Simulation summary

Calculations on CuIrV2 [P4/mmm] with PBEsol yield a computed band gap of 0.00 eV.

Calculations on Cs2CaH2F2 [I4/mmm] with optB88-vdW yield an elastic tensor component C13 of 11.02 GPa, an elastic tensor component C33 of 40.78 GPa, an elastic tensor component C44 of 7.46 GPa, a ν (Hill average) of 0.279, a longitudinal wave velocity of the polycrystalline aggregate of 3.542 km/s and a polycrystalline shear wave velocity of 1.962 km/s.

Calculations on InCd2AgS4 [I-42m] (under an applied pressure of 3 GPa) with r²SCAN yield a computed band gap of 1.19 eV.

With PBEsol, we obtain for PtTiZr2Si4 [Pm] a ΔEf of -0.76 eV/atom.

Calculations on ZnCaAsCl [R-3m] with SCAN+rVV10 yield a volume per atom of 22.9 Å³/atom.

With r²SCAN, we obtain for V2WC2 [R-3m] a mass density of 9.590 g/cm3, an average nearest-neighbor distance ⟨dNN⟩ of 2.042 Å, a unit-cell edge length a of 2.989 Å, a unit-cell edge length c of 20.80 Å and an average W-site bond length (6 nearest neighbors) of 2.180 Å.

With r²SCAN, we obtain for Ir3WO8 [R-3] a computed band gap of 0.00 eV.

With r²SCAN, we obtain for Sc6Co3IrSn2 [I4mm] (remark: doubtful: it relaxed to a cell whose proportions differ from the given one's by over 8%) an incompressibility of 99 GPa.

With LDA, we obtain for Na2YBiTe4 [P2/m] (remark: doubtful) an electron band mass of 0.18 m0.

Calculations on Hg3MgS4 [I-42m] with LDA yield a computed band gap of 0.22 eV.

With RPA@r²SCAN, we obtain for Nb2Ni2GeSi [P4mm] a ΔEf of -0.56 eV/atom.

Calculations on SnPb3Ge4Si4 [P1] with r²SCAN yield a volume per atom of 26.6 Å³/atom.

With PBEsol, we obtain for PdLiCsH2 [I4mm] a lowest zone-center optical phonon frequency (negative if imaginary) of -101.9 cm⁻¹.

With HSE06, we obtain for GaAlInScN4 [Cm] a ΔEf of -0.70 eV/atom.

With r²SCAN, we obtain for NiCoAs [P4/nmm] a unit-cell edge length a of 3.569 Å, a unit-cell edge length c of 5.732 Å, a mass density of 8.758 g/cm3, an average nearest-neighbor distance ⟨dNN⟩ of 2.284 Å and an average distance from As to its 5 nearest neighbors of 2.303 Å.

Calculations on TiHfMg2O6 [R3] with HISS yield a computed lowest direct band-gap energy E_dir of 6.338 eV.

Calculations on GeSb2Se4 [R-3m] (under an applied pressure of 1 GPa) with LDA (remark: without LO-TO splitting) yield a highest phonon wavenumber at q = 0 (without LO–TO splitting) of 213 cm⁻¹.

Calculations on TiWC2 [R-3m] with HISS+SOC yield a computed band gap of 0.00 eV.

Calculations on NaAgMgSnS4 [I-4] with MACE-MPA-0 (machine-learned potential) yield a volume per atom of 25.5 Å³/atom.

With PBEsol, we obtain for Ta5Cu [P4/mmm] an intrinsic resistivity at 300 K of 27.7 μΩ-cm.

Calculations on Ni4CaO8 [R-3m] (+1.5% (0001) biaxial strain) with HSE06 yield a computed band gap of 1.53 eV.

Calculations on Zn5Sr [P6/mmm] with optB88-vdW yield a ΔEf of -0.24 eV/atom.

In experiments on unstrained CoSi2 (Fm-3m), the resistivity is 15 μΩ cm (single crystal, 298 K, high residual resistivity from defects). With PBEsol, we obtain for fluorite-type CoSi2 [Fm-3m] (+3% biaxial strain in the (110) plane) an intrinsic resistivity at 300 K of 12.8 μΩ-cm.

Calculations on SrAs2O6 [C2/m] with r²SCAN yield a static relative permittivity of 26.2.